With r²SCAN+rVV10, we obtain for tetragonal (P42/nmc) HfO2 with Ti on 6.25% of the cation sites (clamped to the polar phase's (111) plane at +1% biaxial strain, in its own lowest orientation, one quasi-random Hf30Ti2O64 cell) (remark: the tetragonal cell is distorted, and is tetragonal only on average) a Bader charge of Ti (average) of 2.35 e, a Bader charge of Hf (average) of 2.74 e and a Bader charge of O (average) of -1.36 e. Calculations on Ti-substituted Pca2₁ Hf0.5Zr0.5O2, 6.25% of cation sites ((111) film at 0% biaxial strain, one quasi-random Hf15Zr15Ti2O64 cell) with r²SCAN+rVV10 yield a Bader charge of Ti (average) of 2.36 e, a Bader charge of Hf (average) of 2.73 e, a Bader charge of Zr (average) of 2.69 e and a Bader charge of O (average) of -1.34 e.